Calculated properties

When RbGdSeS in P2/m is calculated with PBEsol, the magnetization M is 1.75 Bohr magnetons per atom.
When a freestanding sheet of Mn₂SSe₂ (bilayer, 180° twist, Se on top of Se) is calculated with LDA, the magnetization M is 1.24 Bohr magnetons per atom.
We ran LDA on FeCoPt2Ni2 in P-6m2 (1 + 1 superlattice) and found that its magnetization M is 1.11 Bohr magnetons per atom.
We ran AM05 on Zn2VSe4 in I-4 and found that its magnetization M is 0.14 Bohr magnetons per atom.
We ran r2SCAN on Nb₂V₂CrMoAl₂ in Pm (m/n superlattice, m = 1, n = 1) (remark: doubtful) and found that its magnetization M is 0.07 Bohr magnetons per atom.
We ran r2SCAN on GdRuPd in Imma and found that its magnetization M is 2.34 Bohr magnetons per atom.
When CrMoB₃ in Amm2 (m/n superlattice, m = 1, n = 1) is calculated with r2SCAN, the magnetization M is 0.37 Bohr magnetons per atom.
We ran r2SCAN on HfCoPdIn in P4/nmm and found that its magnetization M is 0.34 Bohr magnetons per atom.